Simulation summary

crystal, space group, system, theory, remark, highest Γ-point phonon frequency [cm^-1]
orthorhombic Ga₄PAsSb₂, "Pmm2, no. 25", +1.5% axial strain along [010] at fixed cross-section, SevenNet-0+D3(BJ) (machine-learned potential), without LO-TO splitting, 304
triclinic copper metavanadate, "P1̄, no. 2", -, DFT-PBEsol, without LO-TO splitting, 943
tetragonal Zn₂SSe, "P4̄m2, no. 115", +2.4% (001) biaxial strain, DFT-PBEsol, without LO-TO splitting, 301
orthorhombic SnGe₄, "Imma, no. 74", -1.2% (100) biaxial strain, DFT-r2SCAN, without LO-TO splitting, 279
rhombohedral MgHg₆Te₇, "R3m, no. 160", +1.6% [0001] uniaxial strain, DFT-r2SCAN, without LO-TO splitting, 251
Ta2NbWRu2, Cmmm, "+3% uniaxial strain along [001], other dimensions held", DFT-r2SCAN, without LO-TO splitting, 226
Cd2PbS2Se, P1, -, DFT-r2SCAN, without LO-TO splitting, 264
SrZrP2O8, C2/m, -, DFT-HSE06, without LO-TO splitting, 1225